Computed values

gaseous ReCp(CO)2(PF3) by PBE0-D3(BJ) => shortest Re-C distance, centre to ligand 1.906 Å, largest Re-C separation between central Re and a ligand C 2.302 Å, distance from the central Re to the ligand P atom 2.209 Å, intrinsic atomic orbital partial charge on the central rhenium 0.36 e, net Bader charge on the Re center 1.02 e
gaseous Re(CF3)(CO)5 by PBE0-D3(BJ) => shortest Re-C distance, centre to ligand 1.978 Å, largest Re-C separation between central Re and a ligand C 2.220 Å, intrinsic atomic orbital partial charge on the central rhenium 0.43 e, net Bader charge on the Re center 1.35 e
gaseous Re(CO)4 by PBE0-D3(BJ) => shortest Re-C distance, centre to ligand 1.887 Å, largest Re-C separation between central Re and a ligand C 1.987 Å, intrinsic atomic orbital partial charge on the central rhenium 0.41 e, net Bader charge on the Re center 1.09 e